DFT results

a collision-limit estimate on ωB97M(2)//PBE0-D3(BJ) run on gas-phase reaction La(NiPr2)3 → La(NiPr2)2 + NiPr2 (remark: not checked against measurements) finished: log10 of an upper bound on the high-pressure rate constant in s⁻¹ (200 °C) = -18.5, log10 of an upper bound on the high-pressure rate constant in s⁻¹ (300 °C) = -11.7, log10 of an upper bound on the high-pressure rate constant in s⁻¹ (400 °C) = -6.9
a collision-limit estimate on ωB97M(2)//PBE0-D3(BJ) run on gas-phase reaction [W(NH2)5]2 → 2 W(NH2)5 (remark: not checked against measurements; a ground state's spin is unsure) finished: log10 of an upper bound on the high-pressure rate constant in s⁻¹ (200 °C) = 12.2
a collision-limit estimate on PBE0-D3(BJ) run on the gas-phase reaction BiMe2(NEtMe) → BiMe2 + NEtMe (remark: not checked against measurements) finished: log10 of an upper bound on the high-pressure rate constant in s⁻¹ (200 °C) = 1.4, log10 of an upper bound on the high-pressure rate constant in s⁻¹ (300 °C) = 4.6, log10 of an upper bound on the high-pressure rate constant in s⁻¹ (400 °C) = 6.8
a collision-limit estimate on ωB97M-V//PBE0-D3(BJ) run on gas-phase reaction Rh(EtCp)(chd) → Rh(EtCp) + chd, chd: 1,3-cyclohexadiene (remark: not checked against measurements; unsure, as CCSD(T) disagrees) finished: log10 of an upper bound on the high-pressure rate constant in s⁻¹ (200 °C) = -13.2, log10 of an upper bound on the high-pressure rate constant in s⁻¹ (300 °C) = -7.1, log10 of an upper bound on the high-pressure rate constant in s⁻¹ (400 °C) = -2.9
a collision-limit estimate on r2SCAN-D4//PBE0-D3(BJ) run on the gas-phase reaction PF2 → PF + F (remark: not checked against measurements) finished: log10 of an upper bound on the high-pressure rate constant in s⁻¹ (200 °C) = -38.4, log10 of an upper bound on the high-pressure rate constant in s⁻¹ (300 °C) = -28.9, log10 of an upper bound on the high-pressure rate constant in s⁻¹ (400 °C) = -22.2
a collision-limit estimate on r2SCAN-D4//PBE0-D3(BJ) run on the gas-phase reaction Ta(CF3)F4 → Ta(CF3)F3 + F (remark: not checked against measurements) finished: log10 of an upper bound on the high-pressure rate constant in s⁻¹ (200 °C) = -46.8, log10 of an upper bound on the high-pressure rate constant in s⁻¹ (300 °C) = -35.6, log10 of an upper bound on the high-pressure rate constant in s⁻¹ (400 °C) = -27.7
a collision-limit estimate on CCSD(T)//PBE0-D3(BJ) run on gas-phase reaction GaF3(PMe3) → GaF3 + PMe3 (remark: not checked against measurements) finished: log10 of an upper bound on the high-pressure rate constant in s⁻¹ (200 °C) = 0.3, log10 of an upper bound on the high-pressure rate constant in s⁻¹ (300 °C) = 3.3, log10 of an upper bound on the high-pressure rate constant in s⁻¹ (400 °C) = 5.5
a collision-limit estimate on ωB97M(2)//PBE0-D3(BJ) run on the gas-phase reaction Hf(NMe2)3(OEt) → Hf(NMe2)3 + OEt (remark: not checked against measurements) finished: log10 of an upper bound on the high-pressure rate constant in s⁻¹ (200 °C) = -37.2, log10 of an upper bound on the high-pressure rate constant in s⁻¹ (300 °C) = -27.4, log10 of an upper bound on the high-pressure rate constant in s⁻¹ (400 °C) = -20.4
a collision-limit estimate on r2SCAN-D4//PBE0-D3(BJ) run on the gas-phase reaction [NiCl2]2 → 2 NiCl2 (remark: not checked against measurements; a ground state's spin is unsure) finished: log10 of an upper bound on the high-pressure rate constant in s⁻¹ (200 °C) = 3.0, log10 of an upper bound on the high-pressure rate constant in s⁻¹ (300 °C) = 5.5, log10 of an upper bound on the high-pressure rate constant in s⁻¹ (400 °C) = 7.2
a collision-limit estimate on CCSD(T)//PBE0-D3(BJ) run on gas-phase reaction B(NMe2)(OiPr)2 → B(OiPr)2 + NMe2 (remark: not checked against measurements) finished: log10 of an upper bound on the high-pressure rate constant in s⁻¹ (200 °C) = -31.7, log10 of an upper bound on the high-pressure rate constant in s⁻¹ (300 °C) = -22.6, log10 of an upper bound on the high-pressure rate constant in s⁻¹ (400 °C) = -16.2
a collision-limit estimate on ωB97M-V//PBE0-D3(BJ) run on gas-phase reaction LaI2 → LaI + I (remark: not checked against measurements; spin-contaminated; a ground state's spin is unsure) finished: log10 of an upper bound on the high-pressure rate constant in s⁻¹ (200 °C) = -24.3, log10 of an upper bound on the high-pressure rate constant in s⁻¹ (300 °C) = -17.4, log10 of an upper bound on the high-pressure rate constant in s⁻¹ (400 °C) = -12.6
a collision-limit estimate on ωB97M(2)//PBE0-D3(BJ) run on gas-phase reaction P(vinyl)3 → P(vinyl)2 + vinyl (remark: not checked against measurements) finished: log10 of an upper bound on the high-pressure rate constant in s⁻¹ (200 °C) = -15.5, log10 of an upper bound on the high-pressure rate constant in s⁻¹ (300 °C) = -9.4, log10 of an upper bound on the high-pressure rate constant in s⁻¹ (400 °C) = -5.2
a collision-limit estimate on ωB97M-V//PBE0-D3(BJ) run on gas-phase reaction BMe2(OH) → BMe(OH) + Me (remark: not checked against measurements) finished: log10 of an upper bound on the high-pressure rate constant in s⁻¹ (200 °C) = -29.9, log10 of an upper bound on the high-pressure rate constant in s⁻¹ (300 °C) = -21.5, log10 of an upper bound on the high-pressure rate constant in s⁻¹ (400 °C) = -15.5
a collision-limit estimate on ωB97M(2)//PBE0-D3(BJ) run on gas-phase reaction PdMe2(tmeda) → PdMe2 + tmeda, tmeda: tetramethylethylenediamine (remark: not checked against measurements) finished: log10 of an upper bound on the high-pressure rate constant in s⁻¹ (200 °C) = -1.5, log10 of an upper bound on the high-pressure rate constant in s⁻¹ (300 °C) = 2.2, log10 of an upper bound on the high-pressure rate constant in s⁻¹ (400 °C) = 4.8
a collision-limit estimate on r2SCAN-D4//PBE0-D3(BJ) run on gas-phase reaction WCl5(SH) → WCl5 + SH (remark: not checked against measurements; spin-orbit coupling is treated only roughly) finished: log10 of an upper bound on the high-pressure rate constant in s⁻¹ (200 °C) = 0.0, log10 of an upper bound on the high-pressure rate constant in s⁻¹ (300 °C) = 3.1, log10 of an upper bound on the high-pressure rate constant in s⁻¹ (400 °C) = 5.2
a collision-limit estimate on r2SCAN-D4//PBE0-D3(BJ) run on gas-phase reaction InBr3(NH3) → InBr3 + NH3 (remark: not checked against measurements) finished: log10 of an upper bound on the high-pressure rate constant in s⁻¹ (200 °C) = 4.7, log10 of an upper bound on the high-pressure rate constant in s⁻¹ (300 °C) = 6.8, log10 of an upper bound on the high-pressure rate constant in s⁻¹ (400 °C) = 8.3
a collision-limit estimate on ωB97M(2)//PBE0-D3(BJ) run on gas-phase reaction TiH → Ti + H (remark: not checked against measurements; a ground state's spin is unsure) finished: log10 of an upper bound on the high-pressure rate constant in s⁻¹ (200 °C) = -8.7, log10 of an upper bound on the high-pressure rate constant in s⁻¹ (300 °C) = -4.6, log10 of an upper bound on the high-pressure rate constant in s⁻¹ (400 °C) = -1.7
a collision-limit estimate on CCSD(T)//PBE0-D3(BJ) run on the gas-phase reaction InH2I → InH2 + I (remark: not checked against measurements) finished: log10 of an upper bound on the high-pressure rate constant in s⁻¹ (200 °C) = -17.0, log10 of an upper bound on the high-pressure rate constant in s⁻¹ (300 °C) = -11.3, log10 of an upper bound on the high-pressure rate constant in s⁻¹ (400 °C) = -7.3
a collision-limit estimate on ωB97M(2)//PBE0-D3(BJ) run on the gas-phase reaction InMe → In + Me (remark: not checked against measurements; spin-orbit coupling is treated only roughly) finished: log10 of an upper bound on the high-pressure rate constant in s⁻¹ (200 °C) = -8.4, log10 of an upper bound on the high-pressure rate constant in s⁻¹ (300 °C) = -4.2, log10 of an upper bound on the high-pressure rate constant in s⁻¹ (400 °C) = -1.2
a collision-limit estimate on CCSD(T)//PBE0-D3(BJ) run on gas-phase reaction Mg(SMe)2 → Mg(SMe) + SMe (remark: not checked against measurements) finished: log10 of an upper bound on the high-pressure rate constant in s⁻¹ (200 °C) = -16.1, log10 of an upper bound on the high-pressure rate constant in s⁻¹ (300 °C) = -10.1, log10 of an upper bound on the high-pressure rate constant in s⁻¹ (400 °C) = -5.8
a collision-limit estimate on CCSD(T)//PBE0-D3(BJ) run on the gas-phase reaction [AlMe2(vinyl)]2 → 2 AlMe2(vinyl) (remark: not checked against measurements) finished: log10 of an upper bound on the high-pressure rate constant in s⁻¹ (200 °C) = 8.4, log10 of an upper bound on the high-pressure rate constant in s⁻¹ (300 °C) = 10.4, log10 of an upper bound on the high-pressure rate constant in s⁻¹ (400 °C) = 11.8
a collision-limit estimate on CCSD(T)//PBE0-D3(BJ) run on gas-phase reaction BF → B + F (remark: not checked against measurements) finished: log10 of an upper bound on the high-pressure rate constant in s⁻¹ (200 °C) = -66.4, log10 of an upper bound on the high-pressure rate constant in s⁻¹ (300 °C) = -52.0, log10 of an upper bound on the high-pressure rate constant in s⁻¹ (400 °C) = -41.8
a collision-limit estimate on ωB97M(2)//PBE0-D3(BJ) run on gas-phase reaction Si(NMe2)3(OAc) → Si(NMe2)3 + OAc (remark: not checked against measurements) finished: log10 of an upper bound on the high-pressure rate constant in s⁻¹ (200 °C) = -37.2, log10 of an upper bound on the high-pressure rate constant in s⁻¹ (300 °C) = -27.1, log10 of an upper bound on the high-pressure rate constant in s⁻¹ (400 °C) = -20.0
a collision-limit estimate on r2SCAN-D4//PBE0-D3(BJ) run on the gas-phase reaction PMe2(SMe) → PMe2 + SMe (remark: not checked against measurements) finished: log10 of an upper bound on the high-pressure rate constant in s⁻¹ (200 °C) = -10.7, log10 of an upper bound on the high-pressure rate constant in s⁻¹ (300 °C) = -5.6, log10 of an upper bound on the high-pressure rate constant in s⁻¹ (400 °C) = -2.0
a collision-limit estimate on ωB97M-V//PBE0-D3(BJ) run on gas-phase reaction CoMe(CO)4 → CoMe(CO)3 + CO (remark: not checked against measurements; a ground state's spin is unsure) finished: log10 of an upper bound on the high-pressure rate constant in s⁻¹ (200 °C) = 7.3, log10 of an upper bound on the high-pressure rate constant in s⁻¹ (300 °C) = 9.2, log10 of an upper bound on the high-pressure rate constant in s⁻¹ (400 °C) = 10.6
a collision-limit estimate on ωB97M-V//PBE0-D3(BJ) run on gas-phase reaction [CuI]2 → 2 CuI (remark: not checked against measurements) finished: log10 of an upper bound on the high-pressure rate constant in s⁻¹ (200 °C) = -7.7, log10 of an upper bound on the high-pressure rate constant in s⁻¹ (300 °C) = -3.4, log10 of an upper bound on the high-pressure rate constant in s⁻¹ (400 °C) = -0.4
a collision-limit estimate on CCSD(T)//PBE0-D3(BJ) run on gas-phase reaction Hf(tBu)Cl3 → HfCl3 + tBu (remark: not checked against measurements) finished: log10 of an upper bound on the high-pressure rate constant in s⁻¹ (200 °C) = -11.6, log10 of an upper bound on the high-pressure rate constant in s⁻¹ (300 °C) = -6.2, log10 of an upper bound on the high-pressure rate constant in s⁻¹ (400 °C) = -2.3
a collision-limit estimate on ωB97M-V//PBE0-D3(BJ) run on the gas-phase reaction S(NEt2)2 → S(NEt2) + NEt2 (remark: not checked against measurements) finished: log10 of an upper bound on the high-pressure rate constant in s⁻¹ (200 °C) = -1.1, log10 of an upper bound on the high-pressure rate constant in s⁻¹ (300 °C) = 2.6, log10 of an upper bound on the high-pressure rate constant in s⁻¹ (400 °C) = 5.2
a collision-limit estimate on CCSD(T)//PBE0-D3(BJ) run on the gas-phase reaction Ni(tfac)2 → Ni(tfac) + tfac, tfac: trifluoroacetylacetonato (remark: not checked against measurements; a ground state's spin is unsure) finished: log10 of an upper bound on the high-pressure rate constant in s⁻¹ (200 °C) = -20.3, log10 of an upper bound on the high-pressure rate constant in s⁻¹ (300 °C) = -12.9, log10 of an upper bound on the high-pressure rate constant in s⁻¹ (400 °C) = -7.7
a collision-limit estimate on PBE0-D3(BJ) run on gas-phase reaction Mg(allyl)2 → Mg(allyl) + allyl (remark: not checked against measurements) finished: log10 of an upper bound on the high-pressure rate constant in s⁻¹ (200 °C) = -3.7, log10 of an upper bound on the high-pressure rate constant in s⁻¹ (300 °C) = 0.3, log10 of an upper bound on the high-pressure rate constant in s⁻¹ (400 °C) = 3.1
a collision-limit estimate on CCSD(T)//PBE0-D3(BJ) run on gas-phase reaction Ru(allyl)2(CO)2 → Ru(allyl)2(CO) + CO (remark: not checked against measurements) finished: log10 of an upper bound on the high-pressure rate constant in s⁻¹ (200 °C) = 1.1, log10 of an upper bound on the high-pressure rate constant in s⁻¹ (300 °C) = 4.1, log10 of an upper bound on the high-pressure rate constant in s⁻¹ (400 °C) = 6.2
a collision-limit estimate on r2SCAN-D4//PBE0-D3(BJ) run on gas-phase reaction Hf(MeCp)(NEt2)3 → Hf(MeCp)(NEt2)2 + NEt2 (remark: not checked against measurements) finished: log10 of an upper bound on the high-pressure rate constant in s⁻¹ (200 °C) = -16.1, log10 of an upper bound on the high-pressure rate constant in s⁻¹ (300 °C) = -9.6, log10 of an upper bound on the high-pressure rate constant in s⁻¹ (400 °C) = -5.1